Calculated properties

Lu₂VAsO₈ [No. 119] / PBEsol / density ρ 6.587 g cm⁻³ / average nearest-neighbour interatomic distance 1.798 Å / a 6.995 Å / lattice parameter c 6.221 Å / mean separation ⟨d⟩ between vanadium and its 4 closest neighbors 1.709 Å / mean separation ⟨d⟩ between arsenic and its 4 closest neighbors 1.708 Å